Crystal	Space group	Method	Result
orthorhombic VRb2Br6	Immm	r2SCAN+U+rVV10	electron m* (∥ a) 0.78 m0; electron effective mass along [010] 2.1 m0; electron mass parallel to the c-axis 6.3 m0
monoclinic U2ScBa3O9	Cm	r2SCAN+U	electron effective mass along [010] 2.3 m0; electron effective mass m* along a direction tilted 14° from the reciprocal axis a* 11 m0; electron effective mass along a direction 14° from [001] 20 m0
orthorhombic MnZnBaSe3	Cmcm	r2SCAN+rVV10	electron m* (∥ a) 0.29 m0; electron effective mass along [010] 0.91 m0; electron mass parallel to the c-axis 1.3 m0
monoclinic NbCdO3F	P21/m	r2SCAN	electron effective mass along [010] 1.5 m0; effective electron mass at 8° to the a direction 2.1 m0; electron effective mass me* at 8° from the (001) normal 9.3 m0